Compound, Case, Functional, Remark, Electronic energy of the reactant complex relative to the separated reactants [kJ/mol], Electronic energy of the first transition state relative to the separated reactants (Si-O forms) [kJ/mol], Electronic energy of the first intermediate relative to the separated reactants (with the bond whole) [kJ/mol], Electronic energy of the second transition state relative to the separated reactants (Ge-Si breaks) [kJ/mol], Electronic energy of the second intermediate relative to the separated reactants (with the bond broken and nothing in its place) [kJ/mol], Electronic energy of the third transition state relative to the separated reactants (Ge-O forms and O-O breaks) [kJ/mol]
Ge–Si bond oxidation reaction between Ge(SiH3)3-SiH3 (cluster representation of SiGe) and the aqueous H2O2/NH3 system, "3 extra waters included explicitly, relative to the preassociated etchant at 1 M, multistep oxidation path", ωB97M-V/SMD//B3LYP-D4, this method missed its lab check, -27.6, -2.9, -18.1, -5.1, -32.2, 2.7